Simulation summary

MgNiCm2O6 (space group R-3, rhombohedral) by r²SCAN+U → Ni quadrupolar coupling magnitude 2.26 MHz, highest pure quadrupole resonance frequency of nickel 1.13 MHz, V_zz(O) 9.50 ×10²¹ V/m², EFG asymmetry parameter η at the O site 0.21, O quadrupolar coupling magnitude 5.88 MHz, highest pure quadrupole resonance frequency of oxygen 1.75 MHz